Calculations on CaIn2Sn [I4/mmm] with r2SCAN yield a width of the hyperbolic range of photon energy of 0.00 eV, a chroma C* of 3, a lightness L* of 89, a redness a* of 1, a yellowness b* of -2 and a least plasma energy over polarisations of 6.41 eV. Calculations on Sc₃CSb [#221] with r2SCAN yield a width of the hyperbolic range of photon energy of 0.00 eV, a chroma C* of 5, a lightness L* of 65, a redness a* of 1, a yellowness b* of 5 and a least plasma energy over polarisations of 4.10 eV. With r2SCAN, we obtain for Sr₂Os₃B₅ [#5] a width of the hyperbolic range of photon energy of 0.00 eV, a chroma C* of 1, a lightness L* of 68, a redness a* of -1, a yellowness b* of 0.00 and a least plasma energy over polarisations of 1.99 eV. Calculations on Li₂Mg₂In [#87] with r2SCAN yield a width of the hyperbolic range of photon energy of 0.00 eV, a chroma C* of 2, a lightness L* of 90, a redness a* of -1, a yellowness b* of 1 and a least plasma energy over polarisations of 4.74 eV. Calculations on ThBi₃Te [#129] with r2SCAN yield a width of the hyperbolic range of photon energy of 0.00 eV, a chroma C* of 7, a lightness L* of 82, a redness a* of -1, a yellowness b* of 7 and a least plasma energy over polarisations of 1.70 eV. Calculations on SrIn₂ [#194] with r2SCAN yield a width of the hyperbolic range of photon energy of 0.00 eV, a chroma C* of 4, a lightness L* of 86, a redness a* of 1, a yellowness b* of 4 and a least plasma energy over polarisations of 1.16 eV. With r²SCAN+rVV10, we obtain for BaOs₂B₂ [#139] a width of the hyperbolic range of photon energy of 0.75 eV, a chroma C* of 2, a lightness L* of 65, a redness a* of -1, a yellowness b* of 2 and a least plasma energy over polarisations of 0.96 eV. With r2SCAN, we obtain for ScCuSi [P63/mmc] a width of the hyperbolic range of photon energy of 0.13 eV, a chroma C* of 15, a lightness L* of 75, a redness a* of 7, a yellowness b* of 13 and a least plasma energy over polarisations of 2.55 eV. With r2SCAN, we obtain for YMgNi [#63] a width of the hyperbolic range of photon energy of 0.00 eV, a chroma C* of 2, a lightness L* of 84, a redness a* of 1, a yellowness b* of 2 and a least plasma energy over polarisations of 3.85 eV. Calculations on CaGe [#63] with r2SCAN yield a width of the hyperbolic range of photon energy of 0.01 eV, a chroma C* of 7, a lightness L* of 71, a redness a* of -7, a yellowness b* of -2 and a least plasma energy over polarisations of 2.07 eV. With r2SCAN, we obtain for BaYTe2 [P63/mmc] a width of the hyperbolic range of photon energy of 0.00 eV, a chroma C* of 20, a lightness L* of 41, a redness a* of 1, a yellowness b* of -20 and a least plasma energy over polarisations of 3.20 eV. With r2SCAN, we obtain for LiCdIn [#187] a width of the hyperbolic range of photon energy of 0.00 eV, a chroma C* of 8, a lightness L* of 87, a redness a* of 0.00, a yellowness b* of -8 and a least plasma energy over polarisations of 5.57 eV. Calculations on Pd₃Se₈ [#148] with r2SCAN yield a width of the hyperbolic range of photon energy of 0.00 eV, a chroma C* of 4, a lightness L* of 70, a redness a* of 0.00, a yellowness b* of 4 and a least plasma energy over polarisations of 2.78 eV. With r2SCAN, we obtain for AlTi₃N₂ MAX phase a width of the hyperbolic range of photon energy of 0.00 eV, a chroma C* of 1, a lightness L* of 80, a redness a* of 1, a yellowness b* of 0.00 and a least plasma energy over polarisations of 2.45 eV. Calculations on Nb2InC MAX phase [P63/mmc] with r²SCAN+rVV10 yield a width of the hyperbolic range of photon energy of 0.00 eV, a chroma C* of 5, a lightness L* of 74, a redness a* of 2, a yellowness b* of -5 and a least plasma energy over polarisations of 3.14 eV. With r2SCAN, we obtain for Pt₃Si [#140] a width of the hyperbolic range of photon energy of 0.00 eV, a chroma C* of 4, a lightness L* of 79, a redness a* of -1, a yellowness b* of 4 and a least plasma energy over polarisations of 2.24 eV. Calculations on LiMg₂Pd [#225] with r2SCAN yield a width of the hyperbolic range of photon energy of 0.00 eV, a chroma C* of 22, a lightness L* of 93, a redness a* of -7, a yellowness b* of 21 and a least plasma energy over polarisations of 7.28 eV. With r²SCAN+rVV10, we obtain for Zr4Si3Sb5 [P-4m2] a width of the hyperbolic range of photon energy of 0.00 eV, a chroma C* of 3, a lightness L* of 78, a redness a* of -3, a yellowness b* of 0.00 and a least plasma energy over polarisations of 1.79 eV. Calculations on MgGa₃ [#139] with r2SCAN yield a width of the hyperbolic range of photon energy of 0.00 eV, a chroma C* of 1, a lightness L* of 95, a redness a* of 0.00, a yellowness b* of 1 and a least plasma energy over polarisations of 8.21 eV. With r2SCAN, we obtain for CaPtAl₂ [#63] a width of the hyperbolic range of photon energy of 0.00 eV, a chroma C* of 5, a lightness L* of 75, a redness a* of 5, a yellowness b* of 2 and a least plasma energy over polarisations of 3.70 eV. With r2SCAN, we obtain for PdO2 [P42/mnm] a width of the hyperbolic range of photon energy of 0.00 eV, a chroma C* of 10, a lightness L* of 64, a redness a* of -8, a yellowness b* of -7 and a least plasma energy over polarisations of 2.98 eV. With r²SCAN+D4, we obtain for ZrTeSe [#156] a width of the hyperbolic range of photon energy of 0.00 eV, a chroma C* of 26, a lightness L* of 69, a redness a* of 7, a yellowness b* of 25 and a plasmonic quality −ε1/ε2 at 633 nm of 0.22. Calculations on Li₂PdGa [#216] with r2SCAN yield a width of the hyperbolic range of photon energy of 0.00 eV, a chroma C* of 19, a lightness L* of 93, a redness a* of -4, a yellowness b* of 19 and a least plasma energy over polarisations of 7.59 eV. With r2SCAN, we obtain for Mg₂NiZn₃ [#194] a width of the hyperbolic range of photon energy of 0.00 eV, a chroma C* of 2, a lightness L* of 86, a redness a* of 2, a yellowness b* of 1 and a least plasma energy over polarisations of 4.29 eV. Calculations on Lu3Pd2PtPb3 [P-62m] with r2SCAN yield a width of the hyperbolic range of photon energy of 0.01 eV, a chroma C* of 9, a lightness L* of 78, a redness a* of 7, a yellowness b* of 6 and a least plasma energy over polarisations of 1.98 eV. Calculations on Sc₂Ru₁₂P₇ [#174] with r2SCAN yield a width of the hyperbolic range of photon energy of 0.00 eV, a chroma C* of 1, a lightness L* of 78, a redness a* of 0.00, a yellowness b* of 1 and a least plasma energy over polarisations of 1.35 eV. Calculations on CoPtO2 [R-3m] with r2SCAN yield a width of the hyperbolic range of photon energy of 1.01 eV, a chroma C* of 3, a lightness L* of 73, a redness a* of 3, a yellowness b* of -1 and a least plasma energy over polarisations of 0.12 eV. Calculations on CaZnGa [P-6m2] with r2SCAN yield a width of the hyperbolic range of photon energy of 0.00 eV, a chroma C* of 16, a lightness L* of 83, a redness a* of 3, a yellowness b* of 16 and a least plasma energy over polarisations of 4.29 eV. With r2SCAN, we obtain for Sc₄AsS₃ [#139] a width of the hyperbolic range of photon energy of 0.00 eV, a chroma C* of 29, a lightness L* of 47, a redness a* of 29, a yellowness b* of -5 and a least plasma energy over polarisations of 5.08 eV. With r2SCAN, we obtain for Li₂AuBi [#225] a width of the hyperbolic range of photon energy of 0.00 eV, a chroma C* of 1, a lightness L* of 91, a redness a* of -1, a yellowness b* of 1 and a least plasma energy over polarisations of 7.18 eV. Calculations on TaSi2 [I4/mmm] with r²SCAN+rVV10 yield a width of the hyperbolic range of photon energy of 0.00 eV, a chroma C* of 3, a lightness L* of 74, a redness a* of 1, a yellowness b* of 3 and a least plasma energy over polarisations of 5.04 eV. Calculations on CaCdIn6 [Fm-3m] with r2SCAN yield a width of the hyperbolic range of photon energy of 0.00 eV, a chroma C* of 3, a lightness L* of 95, a redness a* of -1, a yellowness b* of 3 and a least plasma energy over polarisations of 7.55 eV.